InGaAlN3 (Cm, no. 8) by PET-OMat-S+D3(BJ) (machine-learned potential) -> V/N 12.4 Å³/atom
1T-TiSe2 (P-3m1), sheet, 2 layers by LDA -> electronic density of states near the Fermi level (within about 0.2 eV) 0.316 states/eV per atom
Nb3Mo4 (C2/m, no. 12), (1 0 0) slab, 10.1 Å slab by r2SCAN -> electronic density of states near the Fermi level (within about 0.2 eV) 0.945 states/eV per atom
GeSb2Te4 (R3m) by vdW-DF-cx -> V/N 30.4 Å³/atom
Bi3SbSe3Te3 (Pm, no. 6), atomically thin sheet, 2-layer by PET-OMAD-S+D3(BJ) (machine-learned potential) -> cleavage energy 0.69 J m-2
ScSbSe2Te (R3m, no. 160), atomically thin sheet, 3-layer by PBE+D3(BJ) -> ⟨d_NN⟩ 2.798 angstrom, thickness t measured between outermost atomic centres 25.98 angstrom, avg. interlayer spacing 9.598 angstrom
corundum-type In2O3 (R-3c, no. 167), (0001) slab, 9.8 Å slab by PBE -> IP 6.38 eV [measured: In2O3 (Ia-3): ionisation energy = 8.15 eV]
InGaP2 (Pmn21, no. 31), (1 1 0) slab, 10.7 Å slab by r2SCAN -> calculated lowest direct band-gap energy E_dir 1.676 eV [measured: bulk Ga0.5In0.5P (alloy, F-43m): band gap = 1.9 eV (298 K, direct, random alloy (disordered Ga/In))]
TiSiC2 (P3m1, no. 156), neutral missing C atom (site 1 of 8), 48-atom supercell, referenced to the pure elements by PBE -> defect formation enthalpy ΔH_f 1.03 eV
3C-SiC (F-43m), neutral Li interstitial, 32-atom cell by r2SCAN (remark: doubtful: the moment doesn't fit the electron count, so bands are partly filled on this k-mesh) -> net spin magnetisation per cell 0.778 Bohr magnetons, highest spin moment of any atom 0.011 Bohr magnetons
BaSrMnSnO6 (P3m1, no. 156) by PBE -> magnetic moment per atom 0.30 Bohr magnetons per atom
4H-SnS2 (P63mc), sheet, 3 layers by PBE+D3(BJ) -> ⟨d_NN⟩ 2.586 angstrom, thickness t measured between outermost atomic centres 14.66 angstrom, avg. interlayer spacing 5.846 angstrom
RuGe (Pm-3m, no. 221), (1 1 0) slab, 12.9 Å slab by PBE -> specific surface energy 1.29 J m-2
NiAs-type ScTe, Sc-site Y, doped at 1 in 18, biaxially strained by +1% in the (0001) plane by LDA (remark: doubtful: it includes the strain energy of another functional's geometry) -> substitutional energy -0.21 eV
WGe2 (I4/mmm, no. 139), (1 0 0) slab, 8.4 Å slab by optB86b-vdW -> electronic density of states near the Fermi level (within about 0.2 eV) 0.536 states/eV per atom
TiNbGe2Si2 (C2), (100) surface, 4.3 Å film by r2SCAN (remark: doubtful: the k-mesh, or the interpolation on it, may be too coarse) -> electronic density of states near the Fermi level (within about 0.2 eV) 0.451 states/eV per atom